Compound	Symmetry	Functional	Result
Ca2IrO3	Immm	r2SCAN	D$_{calc}$ 6.808 g/cm3; mean NN distance 2.084 Å; length of lattice vector a 3.286 Å; lattice constant b 3.811 Å; c lattice constant 12.48 Å; average distance from the Ca site to its 7 nearest neighbors 2.482 Å
ZrV5W2	I4/mmm	r2SCAN	D$_{calc}$ 9.950 g/cm3; mean NN distance 2.684 Å; length of lattice vector a 6.216 Å; c lattice constant 6.165 Å; average distance from the Zr site to its 8 nearest neighbors 2.684 Å
Mg$_4$NaSb$_3$	R-3m	r2SCAN	D$_{calc}$ 3.570 g/cm3; mean NN distance 2.865 Å; length of lattice vector a 4.706 Å; c lattice constant 35.33 Å; average distance from the Na site to its 6 nearest neighbors 3.344 Å
MgLuAu2Zn2	P-3m1	r2SCAN	D$_{calc}$ 10.96 g/cm3; mean NN distance 2.717 Å; length of lattice vector a 4.457 Å; c lattice constant 6.379 Å; average distance from the Lu site to its 14 nearest neighbors 3.112 Å
At$_3$Y	Cmcm	r2SCAN+D3(BJ)	D$_{calc}$ 7.451 g/cm3; mean NN distance 3.189 Å; length of lattice vector a 4.222 Å; lattice constant b 14.51 Å; c lattice constant 10.46 Å; average distance between Y and its 6 nearest neighbours 3.203 Å
ordered AgIn$_{0.5}$Al$_{0.5}$TeSe	P1	HSE06	D$_{calc}$ 5.443 g/cm3; mean NN distance 2.559 Å; length of lattice vector a 6.270 Å; lattice constant b 6.277 Å; c lattice constant 7.353 Å; average distance from the Te site to its 4 nearest neighbors 2.756 Å
ordered PbGe$_{0.5}$Si$_{2.5}$	P3m1	r2SCAN	D$_{calc}$ 5.236 g/cm3; mean NN distance 2.477 Å; length of lattice vector a 4.099 Å; c lattice constant 13.67 Å; average distance from the Pb site to its 4 nearest neighbors 2.611 Å
AgNbNi$_4$	F-43m	PBEsol	D$_{calc}$ 9.824 g/cm3; mean NN distance 2.487 Å; length of lattice vector a 6.653 Å; average distance from the Ni site to its 6 nearest neighbors 2.352 Å